* hydroxyl-terminated α-Al<sub>2</sub>O<sub>3</sub>(0001) at a bridging OH coverage of 15.3 nm⁻², C atom (bonded to H, O and 2 C; C-O 1.43 Å, C-C 1.52 Å; one of 3 alike) of intact adsorbed Ti(OiPr)4, at a coverage of 0.73/nm²: PBEsol ΔSCF on r2SCAN+rVV10 geometries (remark: not checked against measurements) core-level C 1s binding-energy shift (relative to C bonded to H, O and 2 C in gaseous Ti(OiPr)4) -0.88 eV
* (101)-oriented α-cristobalite SiO<sub>2</sub> with a single-silanol surface concentration of 4.9 × 10¹⁴ cm⁻², C atom (in a molecule with no bond to the surface; bonded to O and 2 C; one of 4 alike) of intact adsorbed Ni(acac)2, at a coverage of 0.61/nm²: HSE06 ΔSCF on r2SCAN+rVV10 geometries (remark: not checked against measurements; less sure, as electrons probably drifted into a level that the hole pulls down) core-level C 1s binding-energy shift (relative to C bonded to O and 2 C in gaseous Ni(acac)2) 0.62 eV
* hydroxylated m-HfO<sub>2</sub>(-111) with terminal and bridging OH coverages of 2.3 and 2.3 nm⁻², C atom (bonded to 2 H, N and C; one of 2 alike) of intact adsorbed SiH3(NEt2), at a coverage of 0.76/nm²: r2SCAN ΔSCF on r2SCAN+rVV10 geometries (remark: not checked against measurements) core-level C 1s binding-energy shift (relative to C bonded to 2 H, N and C in gaseous SiH3(NEt2)) -1.60 eV, initial-state part of the C 1s shift (relative to C bonded to 2 H, N and C in gaseous SiH3(NEt2)) -0.33 eV, final-state (screening) part of the C 1s shift (relative to C bonded to 2 H, N and C in gaseous SiH3(NEt2)) -1.27 eV